PBE gives rhombohedral LaNdBi2 [R-3m] (ε_biax = -3% in the (0001) plane) a strain normal to the (0001) plane of 2.659 %.
PBE+D3(BJ) predicts that trigonal HfSSe [P3m1] (ε_biax = -1% in the (0001) plane) has a strain normal to the (0001) plane of 0.377 %.
PBE+D3(BJ) gives trigonal HfSnO4 [P-3m1] (ε_biax = +1% in the (0001) plane) a strain normal to the (0001) plane of -0.644 %.
r2SCAN predicts that rhombohedral TaMo [R-3m] (ε_biax = +3% in the (0001) plane) has a strain normal to the (0001) plane of -2.504 %.
PBE+D3(BJ) predicts that In3GaTeSe3 [P3m1] (+2.4% biaxial strain in the (0001) plane) has a strain normal to the (0001) plane of -1.737 %.
PBEsol predicts that hexagonal ordered Al0.75In0.25N [P63mc] (ε_biax = +3% in the (0001) plane) has a strain normal to the (0001) plane of -1.863 %.
PBE predicts that trigonal Ga2AlN2P [P3m1] (ε_biax = -0.75% in the (0001) plane) has a strain normal to the (0001) plane of 0.420 %.
PBE+D3(BJ) gives Ti2Se3Te [P3m1] (-0.5% biaxial strain in the (0001) plane) a strain normal to the (0001) plane of 0.441 %.